germanium (space group Fd-3m) substitutionally doped with aluminum to 3.4×10²⁰ atoms/cm³ (0.781 atomic percent), periodic neutral impurities, r2SCAN lattice of the undoped host, spin-orbit coupling neglected, conduction band minimum taken at the L point
functional: LAK on r2SCAN geometries
remark: not checked against measurements
conduction valley offset ΔEΓ from the band edge (undoped host): 0.032 eV
dopant-induced change in the offset of the zone-center conduction valley from the band edge: 0.004 eV
conduction valley offset ΔEΔ from the band edge at k/kX = 0.81 in the undoped crystal: 0.300 eV
change from undoped to doped in the band-edge-referenced energy of the conduction valley 0.81 of the way from the zone centre to X: -0.006 eV

germanium (space group Fd-3m) substitutionally doped with bismuth to 6.8×10²⁰ atoms/cm³ (1.56 atomic percent), periodic neutral impurities, r2SCAN lattice of the undoped host, spin-orbit coupling neglected, conduction band minimum taken at the L point
functional: LAK on r2SCAN geometries
remark: not checked against measurements
conduction valley offset ΔEΓ from the band edge (undoped host): 0.032 eV
dopant-induced change in the offset of the zone-center conduction valley from the band edge: 0.012 eV
conduction valley offset ΔEΔ from the band edge at k/kX = 0.81 in the undoped crystal: 0.301 eV
change from undoped to doped in the band-edge-referenced energy of the conduction valley 0.81 of the way from the zone centre to X: -0.002 eV

Ge (Fd-3m) with As on 3.12% of the Ge sites (1.4×10²¹ cm⁻³), periodic array of neutral dopants, at the undoped r2SCAN lattice, no spin-orbit coupling, conduction band edge taken at L
functional: TASK on r2SCAN geometries
remark: not checked against measurements
conduction valley offset ΔEΓ from the band edge (undoped host): -0.077 eV
dopant-induced change in the offset of the zone-center conduction valley from the band edge: -0.115 eV
conduction valley offset ΔEΔ from the band edge at k/kX = 0.81 in the undoped crystal: 0.439 eV
change from undoped to doped in the band-edge-referenced energy of the conduction valley 0.81 of the way from the zone centre to X: 0.005 eV